Simulation summary

formula & symmetry & functional & result \\
\hline
CaPd2P & Cmcm & r2SCAN & unscreened free-carrier plasma energy ħω_p 3.92 eV; unscreened plasma energy (minimum over polarisation directions) 3.40 eV; lowest volume plasmon energy Ep 15.88 eV; localized surface plasmon resonance quality factor −ε1/ε2 at 633 nm 0.12; solar-weighted absorptance of an optically thick sample 49 %; daylight transmittance of a 10 nm film 39 % \\
SrIr3Si7 & R-3c & r2SCAN & unscreened free-carrier plasma energy ħω_p 2.21 eV; unscreened plasma energy (minimum over polarisation directions) 2.03 eV; lowest volume plasmon energy Ep 18.42 eV; solar-weighted absorptance of an optically thick sample 57 %; daylight transmittance of a 10 nm film 29 %; width of the photon-energy range with hyperbolic dispersion 0.00 eV \\
Au2 Sr2 Zn1 & Immm & r2SCAN & unscreened free-carrier plasma energy ħω_p 4.30 eV; unscreened plasma energy (minimum over polarisation directions) 3.58 eV; lowest volume plasmon energy Ep 4.22 eV; photon-energy span of the clear window above the plasmon 0.00 eV; localized surface plasmon resonance quality factor −ε1/ε2 at 633 nm 1.4; solar-weighted absorptance of an optically thick sample 32 % \\
Sc6 Si5 & Ibam & r2SCAN & unscreened free-carrier plasma energy ħω_p 1.61 eV; unscreened plasma energy (minimum over polarisation directions) 1.21 eV; lowest volume plasmon energy Ep 15.79 eV; solar-weighted absorptance of an optically thick sample 48 %; daylight transmittance of a 10 nm film 24 %; width of the photon-energy range with hyperbolic dispersion 0.00 eV \\
In1 Y2 Zn16 & R3m & r2SCAN & unscreened free-carrier plasma energy ħω_p 4.42 eV; unscreened plasma energy (minimum over polarisation directions) 4.24 eV; lowest volume plasmon energy Ep 12.78 eV; solar-weighted absorptance of an optically thick sample 35 %; daylight transmittance of a 10 nm film 11 %; width of the photon-energy range with hyperbolic dispersion 0.00 eV \\
Ag3 Al4 La2 Mg1 & P4̄m2 & r2SCAN & unscreened free-carrier plasma energy ħω_p 4.46 eV; unscreened plasma energy (minimum over polarisation directions) 3.77 eV; lowest volume plasmon energy Ep 11.84 eV; localized surface plasmon resonance quality factor −ε1/ε2 at 633 nm 0.13; solar-weighted absorptance of an optically thick sample 40 %; daylight transmittance of a 10 nm film 29 % \\
Ca2 In2 Mg1 & C2/m & r2SCAN & unscreened free-carrier plasma energy ħω_p 3.51 eV; unscreened plasma energy (minimum over polarisation directions) 2.89 eV; lowest volume plasmon energy Ep 10.80 eV; localized surface plasmon resonance quality factor −ε1/ε2 at 633 nm 0.65; solar-weighted absorptance of an optically thick sample 38 %; daylight transmittance of a 10 nm film 34 % \\
Mn11 Si5 & Pm3̄m & r2SCAN & unscreened free-carrier plasma energy ħω_p 2.33 eV; solar-weighted absorptance of an optically thick sample 50 %; daylight transmittance of a 10 nm film 28 %; mean ε2 over 800–2500 nm (interband only, no Drude term) 28 \\